DFT results

## In2Ni4TiZr3Sb2 in C2, no. 5
HSEsol results
remark: doubtful: it includes the strain energy of another functional's geometry
energy of mixing from Ti2Ni2InSb and Zr2Ni2InSb in the I-42d structure: 12.78 meV/atom